Simulation summary

An ordered monolayer of the thiol C2H6S (R-SH → RS* + ½ H2, R = ethyl) on pristine RuAl(110) (molecules packed at 3.19 per nm², 2 to a cell) was studied in r2SCAN+rVV10 on rev-vdW-DF2 geometries (remark: not checked against measurements; r2SCAN+rVV10's magnetism here may be an artefact), where its energy of reaction per attached molecule starting from the unfunctionalised substrate and the gas (negative if downhill) equals -2.26 eV and its work function of the bare surface equals 4.82 eV.

An ordered monolayer of the thiol C10H5F17S (R-SH → RS* + ½ H2, R = 1H,1H,2H,2H-perfluorodecyl) on unpassivated θ-TaN(0001), Ta-terminated (molecules packed at 3.84 per nm², 2 to a cell) was studied in r2SCAN+rVV10 on rev-vdW-DF2 geometries (remark: not checked against measurements; the uncoated surface has a lower, rebuilt form), where its energy of reaction per attached molecule starting from the unfunctionalised substrate and the gas (negative if downhill) equals -4.07 eV.

Within r2SCAN+rVV10 on rev-vdW-DF2 geometries, an ordered monolayer of the carboxylic acid C13H26O2 (R-COOH → RCOO* + ½ H2, R = dodecyl) on clean Ti(0001) (molecules packed at 4.49 per nm², 1 to a cell) (remark: not checked against measurements; r2SCAN+rVV10's magnetism here may be an artefact; a carboxylate has bent over, and binds through its carbon too; without spin, though the layer may be magnetic) is found to have an energy of reaction per attached molecule starting from the unfunctionalised substrate and the gas (negative if downhill) of -6.33 eV.

An ordered monolayer of the aminosilane C15H33NSi (O-H* + R-SiMe2(NMe2) → O-SiMe2R* + HNMe2, R = undec-10-enyl) on β-phase Si3N4(0001) (areal densities: OH 6.0 nm⁻², NH 6.0 nm⁻²) (molecules packed at 2 per nm², 1 to a cell) was studied in optB88-vdW on rev-vdW-DF2 geometries (remark: not checked against measurements; the uncoated surface has a lower, rebuilt form), where its energy of reaction per attached molecule starting from the unfunctionalised substrate and the gas (negative if downhill) equals -1.96 eV.

An ordered monolayer of the alcohol C12H26O (R-OH → RO* + H*, R = dodecyl, H* on a surface anion) on bare tetragonal SrTiO3(001), TiO2-ended (molecules packed at 3.3 per nm², 1 to a cell) was studied in optB88-vdW on rev-vdW-DF2 geometries (remark: not checked against measurements), where its energy of reaction per attached molecule starting from the unfunctionalised substrate and the gas (negative if downhill) equals -2.85 eV.

An ordered monolayer of the carboxylic acid C5H10O2 (R-COOH → RCOO* + ½ H2, R = butyl) on clean Ni(111) (molecules packed at 4.81 per nm², 1 to a cell) was studied in BEEF-vdW on rev-vdW-DF2 geometries (remark: not checked against measurements), where its energy of reaction per attached molecule starting from the unfunctionalised substrate and the gas (negative if downhill) equals -0.86 eV and its work function of the bare surface equals 5.28 eV.

Within BEEF-vdW on rev-vdW-DF2 geometries, an ordered monolayer of the phosphonic acid C6H7O3P (R-PO(OH)2 → RPO3H* + ½ H2, R = phenyl) on bare WC(0001), ending in W (molecules packed at 4.55 per nm², 2 to a cell) (remark: not checked against measurements) is found to have an energy of reaction per attached molecule starting from the unfunctionalised substrate and the gas (negative if downhill) of -2.69 eV and a work function of the bare surface of 5.11 eV.

An ordered monolayer of the alkene C6H12 (Ge-H* + R-CH=CH2 → Ge-CH2CH2R*, R = butyl) on (111)-oriented germanium passivated with one hydrogen atom on each topmost atom (molecules packed at 3.61 per nm², 1 to a cell) was studied in rev-vdW-DF2 (remark: not checked against measurements), where its energy of reaction per attached molecule starting from the unfunctionalised substrate and the gas (negative if downhill) equals -1.58 eV and its area-normalised energy of reaction between the uncoated substrate and the vapour (negative when exothermic) equals -5.7 eV/nm².